Calculated properties

According to LC-ωPBE-D3(BJ)/SMD//B3LYP-D4, the aqueous cleavage of the Si-As bond of SiH2(OH)-AsH2 (a cluster model of arsenic-doped silicon) by HF2⁻ (extra explicit waters: 3, etchant: 1 M, mechanism: associative) (remark: this method missed its lab check; the change with temperature is unreliable) has a log10 of the Eyring rate per bond in s⁻¹ (80 °C, 1 mol/L of etchant) of 4.6. At the RPA+rSE@PBEsol//r2SCAN+rVV10 level, HCl on Si-CH3-terminated α-cristobalite SiO2(101) (4.9 Si-CH3 per nm²) (non-dissociative adsorption, θ = 0.61 nm⁻²) (remark: not checked against measurements) shows an adsorption energy (negative if bound) of -0.29 eV. According to r²SCAN, lanthanum and tungsten co-doped ZrO2, monoclinic P21/c polymorph, 6.25% and 3.12% of cation sites respectively (0 GPa, Zr29La2WO64 quasirandom supercell, single configuration) (remark: not checked against measurements) has a shortest edge of the pseudocubic cell of 5.191 Å, a middle edge of the pseudocubic cell of 5.248 Å and a longest edge of the pseudocubic cell of 5.373 Å. According to harmonic transition-state theory on r2SCAN+rVV10//rev-vdW-DF2, the transfer of one O atom from adsorbed cyclo[CH(O)CHCHCHCHCH] to the Rh(111) surface to leave adsorbed C6H6 (remark: the same calculation in rev-vdW-DF2 missed its lab check on barriers; the slab's lower magnetic state isn't used) has a log10 of the forward rate constant in s⁻¹ (200 °C) of 5.7, a log10 of the forward rate constant in s⁻¹ (300 °C) of 7.0, a log10 of the forward rate constant in s⁻¹ (400 °C) of 7.9 and a log10 of the backward rate constant in s⁻¹ (300 °C, per site at unit coverages) of -2.8. According to r2SCAN+rVV10//rev-vdW-DF2, decomposition of adsorbed OCH(O)NCHO to adsorbed NCHO and adsorbed HCOO on the Cu(111) surface (remark: the same calculation in rev-vdW-DF2 missed its lab check) has an activation barrier from the adsorbed reactant of 0.53 eV. At the ωB97M-V//ωB97X-D3(BJ) level, the gas-phase dissociation ScCl3(SMe2) → ScCl2(SMe2) + Cl (remark: not checked against measurements) shows a bond dissociation energy at 0 K of 5.26 eV. According to B2GP-PLYP-D3(BJ)//ωB97X-D3(BJ), the gas-phase electron-impact dissociative ionization SnCl2(OH2) + e⁻ → H2O⁺ + SnCl2 + 2e⁻ (remark: not checked against measurements) has a thermochemical threshold energy at 0 K of 13.09 eV. At the r2SCAN+rVV10 level, isolated Au adatom on an unsupported GaSe monolayer (remark: such values missed their lab check) shows a transition level above valence band (+1/0) of 0.82 eV, a transition level below conduction band (+1/0) of 1.77 eV, a transition level relative to the vacuum level (+1/0) of -5.26 eV, a transition level above valence band (0/-1) of 2.13 eV, a transition level below conduction band (0/-1) of 0.46 eV and a transition level relative to the vacuum level (0/-1) of -3.95 eV. At the RPBE//rev-vdW-DF2 level, SiF2I2* → SiF2I* + I* on the Si-terminated NbSi2(10-12) surface (remark: not checked against measurements) shows a reaction energy (each species adsorbed separately) of -1.23 eV. According to r2SCAN ΔSCF on r2SCAN+rVV10 geometries, an O atom (in C8H10O2Ru; bonded to C; one of 2 alike) of the adsorbed product of the step Ru(dmbd)(CO)3 → Ru(dmbd)(CO)2* + CO* (dmbd = 2,3-dimethylbutadiene) on bare Al(111) (coverage 0.91 per nm²) (remark: not checked against measurements; the product may have lower forms) has a core-level O 1s binding-energy shift (relative to O bonded to C in gaseous Ru(dmbd)(CO)3, after adding the adsorbate-free surface's work function) of -2.24 eV, an initial-state part of the O 1s shift (relative to O bonded to C in gaseous Ru(dmbd)(CO)3, after adding the adsorbate-free surface's work function) of 0.13 eV and a final-state (screening) part of the O 1s shift (relative to O bonded to C in gaseous Ru(dmbd)(CO)3, after adding the adsorbate-free surface's work function) of -2.37 eV. At the r2SCAN ΔSCF level, a Ga atom (neighbours O at 1.76, 1.79 and 1.81 Å; nearest metal Zn at 3.10 Å; 2.25 Å from the defect) at an O vacancy (charge +2; the missing O was bonded to 1 In and 2 Ga; nearest metals Ga at 2.2 Å, In at 2.5 Å, Ga at 2.7 Å, Ga at 3.2 Å and In at 3.7 Å) in amorphous InGaZnO4 generated with a cooling rate of 3 K/ps (remark: not checked against measurements; a learned potential made the glass; includes a lasting rearrangement of the glass; without the cell's charged background, about 0.2 eV higher per unit of positive charge) shows a core-level Ga 2p binding-energy shift (relative to its element's mean in the defect-free film) of 0.85 eV. According to r2SCAN ΔSCF on r2SCAN+rVV10 geometries, a C atom (bonded to H, C and Si) of gaseous vinyltrimethylsilane (SiMe3(vinyl)) (isolated molecule) has a core-level C 1s binding energy (from the vacuum level, calibrated to one measured line) of 289.75 eV, a core-level C 1s binding-energy shift (relative to C bonded to 4 H in gaseous CH4) of -1.09 eV, an initial-state part of the C 1s shift (relative to C bonded to 4 H in gaseous CH4) of 0.18 eV and a final-state (screening) part of the C 1s shift (relative to C bonded to 4 H in gaseous CH4) of -1.27 eV.